With r2SCAN molecular dynamics, we obtain for the recoil ejection of SiBr from the surface of pristine Si(100) in the p(2×2) buckled-dimer reconstruction after an uptake of 1.7 HBr nm⁻² (COM kick to SiBr along the outward normal, E_recoil = 18.89 eV, 3 Si-Si bonds to slab, group's Si at depth 2.08 Å from topmost atom, A_cell = 1.18 nm², T = 0 K, one run) a rise of the SiBr (at 9.06 fs) of 0.52 Å, a rise of the SiBr (at 18.48 fs) of 1.04 Å, a rise of the SiBr (at 28.14 fs) of 1.53 Å, a rise of the SiBr (at 38.13 fs) of 2.02 Å, a rise of the SiBr (at 50.23 fs) of 2.57 Å and a rise of the SiBr (at 61.07 fs) of 3.05 Å.